Computed values

Crystal, Space group, Case, Theory, Remark, Result
ordered CuIn0.5Ga0.5Te2, "I-4, No. 82", +1.5% biaxial strain in the (110) plane, PBEsol, -, lowest optical phonon at the zone centre (negative if imaginary) 53.00 cm⁻¹
W2RuN, "P-6m2, No. 187", -, PET-OMat-S (machine-learned potential), without LO-TO splitting, highest zone-center phonon 461 cm-1
MgZr3N, "Pmmm, No. 47", at 8 GPa, HSE06, -, lowest optical phonon at the zone centre (negative if imaginary) 150.8 cm⁻¹
BaMg2O3, "Immm, No. 71", -, HSE06, -, calculated smallest direct gap 4.886 eV
InAl4SbAs4, Imm2, -, PBEsol, -, electron effective mass 0.11 m_e
CsHF2, "R-3m, No. 166", -, vdW-DF, without LO-TO splitting, highest zone-center phonon 1514 cm-1
CsSnCl2Br, "Cm, No. 8", -, SOGGA, -, electron effective mass 0.23 m_e
RhNi2Al3, "P-3m1, No. 164", -, r2SCAN, -, formation energy -0.80 eV/atom
MgScInAl, Pmmm, -, r²SCAN+D3(BJ)-ATM, -, volume 19.9 Å³/atom
ordered Hf0.5Ti0.5Si, "Amm2, No. 38", -, r²SCAN+SOC, -, volume 15.9 Å³/atom
RuPt2Ag, "P4/mmm, No. 123", -, HSE06, doubtful: it includes the strain energy of another functional's geometry, formation energy 0.02 eV/atom
HfNi2Si2, "I4/mmm, No. 139", -, LDA, -, volume 13.0 Å³/atom